crystal & space group & method & density [g/cc] & average nearest-neighbor distance ⟨d$_{NN}$⟩ [Å] & unit cell dimension a [Å] & c lattice constant [Å] & mean distance between the tin site and the 4 closest atoms [Å] \\
\hline
Y$_{3}$Sn$_{6}$N$_{11}$ & P4bm, no. 100 & GGA-PBEsol & 5.892 & 2.085 & 10.74 & 5.533 & 2.051 \\